Computed values

Within LDA (VWN), rhombohedral VMgI4 (R-3m) (+3.6% [11-20] uniaxial strain) is found to have a magnetic moment of 0.50 Bohr magnetons per atom.
Within DFT-r2SCAN, rhombohedral Co3Si2 (R-3m) is found to have a magnetic moment of 0.33 Bohr magnetons per atom.
cubic RhNa2 (Fm-3m) (under an applied pressure of 2 GPa) was studied in DFT-PBEsol, where its magnetic moment equals 0.00 Bohr magnetons per atom.
rhombohedral CoV2C (R3m) was studied in PBEsol+SOC, where its magnetic moment equals 0.11 Bohr magnetons per atom.
rhombohedral RuCdF6 (R-3) was studied in DFT-r2SCAN, where its magnetic moment equals 0.25 Bohr magnetons per atom.
tetragonal MoSnO4 (I41md) was studied in PBEsol+SOC (remark: not the ground state), where its magnetic moment equals 0.32 Bohr magnetons per atom.
Within DFT-HSE06, TiNiPt5 (P4/mmm) is found to have a magnetic moment of 0.40 Bohr magnetons per atom.
Within DFT-r2SCAN, monoclinic V2WS5Te (Cm) (in the unit cell of WMo2S5Te) is found to have a magnetic moment of 0.18 Bohr magnetons per atom.